{"compound": "second intermediate in the aqueous cleavage of the Si-N bond of SiH(NH2)2-NHSiH3 (a cluster model of hydrogen-rich nitride or polysilazane) by HF2⁻", "system": "3 further explicit waters, etchant at 1 mol/L, associative path; at this point: adduct", "method": "ωB97M-V/SMD//B3LYP-D4", "Wiberg bond index of the Si–N bond to the leaving group": 0.59, "IAO partial charge of the central Si [e]": 1.56, "IAO charge on the leaving N [e]": -1.15}
{"compound": "wurtzite AlN", "system": "defect pair of a vacant N site and a B-for-Al substitution (Va_{N}–B_{Al}), charge -1, atom: B with 2 N at 1.54 to 1.55 Å and 2 Al at 2.30 to 2.38 Å, part of the defect", "method": "r²SCAN", "ground-state Bader charge of B [e]": 0.72}
{"compound": "a-In–Ga–Zn–O with cation ratio In:Ga:Zn = 1:1:4", "system": "O atom (bonded to 1 In, 1 Ga and 1 Zn at 1.83 to 2.11 Å), undefected host, quenched structure no. 3", "method": "r²SCAN", "remark": "such values missed their lab check; a learned potential made the glass", "¹⁷O quadrupolar coupling constant C_Q [MHz]": 4.70, "ηQ": 0.34}
{"compound": "Al at the (10-12)[1-210] symmetric tilt grain boundary in hcp Ru", "system": "substituting for Ru, 1.46 solute atoms per nm²", "method": "LAK + Landauer transport", "remark": "the same calculation in r2SCAN missed its lab check on pure metals' clean boundaries; may not be converged", "change in specific resistance relative to the clean grain boundary [fΩ m²]": 0.016, "area-normalized resistance [fΩ m²]": 0.566, "mean electron reflectance [%]": 49.8, "area-normalised Landauer conductance, G/A [×10¹⁵ S/m²]": 0.8787}
{"compound": "β-Si3N4(0001) with 6.0 OH and 6.0 NH per nm²", "system": "reaction O-[C4H12NSi]* + Ru(EtCp)2 → O-Ru(EtCp)* + [C4H12NSi]EtCp (Ru(EtCp)2 = bis(ethylcyclopentadienyl)ruthenium) at a full inhibitor layer of bis(dimethylamino)dimethylsilane (bound by SiMe2(NMe2)2 + H* → SiC4H12N* + C2H7N; 2.0 per nm²), less one molecule per cell,, 1.50 nm² cell", "method": "rev-vdW-DF2//r²SCAN+rVV10", "remark": "not checked against measurements; from a constrained structure, not a true saddle; the slab has a lower form", "apparent activation energy relative to the separated reactants [eV]": 5.04, "surface reaction barrier starting from the adsorbed state [eV]": 6.10}
{"compound": "Si52N56H16 supercell representing Si-rich amorphous SiN:H with 13 at% H", "system": "reaction Si-Si + HF → Si-F + H-Si of one molecule with one Si-Si bond, at one 2.41 Å bond picked as typical, with the attacked Si bonded to 1 H, 2 N and 1 Si, and the leaving Si to 3 N and 1 Si at angles of 107°, 110° and 111° to the bond, in the product", "method": "r²SCAN+rVV10", "remark": "the glass is a bond-switching model", "r(Si_attacked···Si_leaving) [Å]": 4.14, "r(Si_attacked–F_molecule) [Å]": 1.58, "d(F_molecule–H_transferred) [Å]": 4.32, "distance between the leaving Si and the transferred H [Å]": 1.48}
{"compound": "gas-phase ion-pair formation e⁻ + [AlMe2Cl]2 → AlMe2Cl⁺ + AlMe2Cl⁻ + e⁻", "method": "r²SCAN-D4//ωB97X-D3(BJ)", "remark": "not checked against measurements", "thermodynamic threshold energy at 0 K [eV]": 10.12}
{"compound": "first transition state in the aqueous cleavage of the Si-O bond of Si(OH)3-OSi(OH)3 (a cluster model of SiO2) by two HF", "system": "3 further explicit waters, etchant at 1 mol/L, its parts already together, associative path; at this point: Si-F forms", "method": "B3LYP-D4/C-PCM", "silicon–oxygen separation along the bond to the leaving group [Å]": 1.638, "magnitude of the unstable-mode frequency [cm⁻¹]": 168, "length of the forming Si–F bond [Å]": 2.138, "angle between the forming bond and the leaving-group bond [degrees]": 86}
{"compound": "unsupported 5-cation-layer HfO2 (101) slab cleaved from the tetragonal P42/nmc phase", "system": "Miller indices referred to a 3.6 × 3.6 × 5.2 Å cell, 3 NH3 adsorbed per 45 Å² surface cell on each side", "method": "LDA on r²SCAN+rVV10 geometries", "remark": "not checked against measurements; it may have no barrier to the lower form; sensitive to the arrangement of H; only metastable", "absolute electrostatic potential energy difference between the vacuum regions on either side of the slab [eV]": 0.00}
{"compound": "IrF4(ads) on Ir(211)", "method": "RPBE//rev-vdW-DF2", "remark": "the same calculation in rev-vdW-DF2 missed its lab check; some starts fell apart, so it may be short-lived", "E_ads (negative if bound) [eV]": -2.24, "formation energy with Ir(s), HF(g) and H2(g) as reference states [eV]": 2.12}
{"compound": "an antiparallel bilayer of PtSe2 on HfS2 sliding from AbC AcB to AbC BaC stacking", "system": "sites lettered from the bottom, anions in capitals, strained to a common lattice", "method": "HSE06-D3(BJ) on r²SCAN+rVV10 geometries", "remark": "not checked against measurements", "change in the electrostatic potential jump, upper minus lower vacuum [mV]": -73.3, "2D ferroelectric polarization (half the magnitude of the out-of-plane dipole change per area on switching) [pC/m]": 0.324}
{"compound": "gallium zinc oxide (amorphous, 1 Ga per 5 Zn)", "system": "O atom (bonded to 1 Ga and 3 Zn; 3.14 Å from the defect) at an O vacancy (charge +2; the missing O was bonded to 4 Zn; nearest metals Zn at 2.1 Å, Zn at 2.3 Å, Zn at 2.3 Å, Zn at 2.4 Å and Zn at 2.9 Å)", "method": "r²SCAN", "remark": "such values missed their lab check; a learned potential made the glass", "¹⁷O quadrupolar coupling constant C_Q [MHz]": -2.10, "ηQ": 0.53}